1. HfMnGa (I4mm): PBEsol formation energy -0.2 eV per atom
2. RuAuO3 (Pmmm): PBEsol formation energy -0.6 eV per atom